First-principles data

r2SCAN gives Co2Ni3Zn5 [P4mm, tetragonal] a volumetric mass density of 8.70 g/cm^3, a decomposition energy (negative if stable) of 40 meV/atom, an atomisation energy per atom of 3.22 eV atom⁻¹ and a density of states at the Fermi level of 0.43 per eV per atom. linear response in PBEsol gives LiRu2Si [Fm-3m, cubic] an electron-phonon coupling constant λ of 0.70.